DFT results

DFT-HSE06 run on InTe, two-dimensional (2D) nanosheet, double layer, interlayer rotation 180°, Te–Te eclipsed across the interface finished: conduction band minimum below the vacuum level = 3.7 eV